Simulation summary

| Compound | Space group | Case | Theory | Remark | Anisotropic component (A∥ − A_iso)/2 of the ⁹¹Zr hyperfine tensor [MHz] |
|---|---|---|---|---|---|
| monoclinic ZrO2 | P21/c, monoclinic | pair made of oxygen-site carbon and oxygen-site nitrogen (CO–NO), charge +2, spin 1/2, on the O site with 3 Zr at a mean 2.09 Å and the O site with 3 Zr at a mean 2.09 Å, about C1 symmetry, nucleus: Zr with 5 O at 2.06 to 2.18 Å, 1 N at 2.28 Å and 1 C at 2.29 Å, 2.29 Å from the atom with the most spin | DD-PBE0 on HSE06 geometries | hardly checked against measurements for such a metal; the orbital term is left out, and may be large; the isotropic part lacks core polarization | -16.5 |
| ordered Hf0.5Zr0.5O2 | Pc, monoclinic | pair made of oxygen-site fluorine and zirconium-site lanthanum (FO–LaZr), polar orthorhombic phase, Hf and Zr in alternate (001) planes, charge -1, spin 1/2, on the O site with 1 Hf and 2 Zr at a mean 2.11 Å, about C1 symmetry, nucleus: Zr with 6 O at 2.11 to 2.42 Å and 1 F at 2.17 Å, with the most spin | HSE06 | hardly checked against measurements for such a metal; this charge is never the stable one; the orbital term is left out, and may be large; the isotropic part lacks core polarization | -13.0 |